formula  space group  theory  result  experiment
C15 CaRh₂  -  isotropic Eliashberg theory in PBEsol  superconducting temperature by isotropic Eliashberg theory 15.6 K  superconducting temperature 6.4 K (C15)
ordered CdTe₀.₂₅S₀.₇₅  R3m  r2SCAN+rVV10  lattice thermal conductivity along a at 300 K by the Boltzmann equation in r2SCAN 4.26 W/(m K); lattice thermal conductivity along b at 300 K by the Boltzmann equation in r2SCAN 4.26 W/(m K); lattice thermal conductivity along c at 300 K by the Boltzmann equation in r2SCAN 2.70 W/(m K); free path beyond which half of the heat is carried at 300 K by the Boltzmann equation in r2SCAN 31.4 nm; mean lattice thermal conductivity with one isotope of each element at 300 K by the Boltzmann equation in r2SCAN 3.82 W/(m K); share of the heat-carrying phonons' scattering that is by four-phonon collisions at 300 K by the Boltzmann equation in r2SCAN 31.8 %  -